First-principles data

hydrogen at the Σ11 (113)[11̄0] symmetric tilt boundary of body-centered cubic Mo, most favorable interstitial site, 1 solute per 0.99 nm² of boundary by r2SCAN (remark: this method missed its lab check) => segregation energy with respect to the interstitial solute in bulk Mo (negative if bound) -0.93 eV
N at the coincidence interface of Mo(110) with N-terminated TiN(111), one solute atom per 0.98 nm², matched at 14:13 surface cells, rotated by 0.8°, TiN strained by 0.2% and -2.7% by PBEsol (remark: not checked against measurements; an idealized interface, with no sites tried inside the TiN) => E_seg,min (from a bulk Mo interstitial site, negative if bound) -1.69 eV
H at the Mo(110)/TaN(0001) coincidence interface with Ta-terminated WC-type TaN, Γ = 1/1.05 atoms/nm², 15:14 interface supercell, twisted by 0.4°, TaN lattice strained 1.4% and -0.7% by r2SCAN (remark: not checked against measurements; an idealized interface, with no sites tried inside the TaN) => E_seg,min (from a bulk Mo interstitial site, negative if bound) -0.82 eV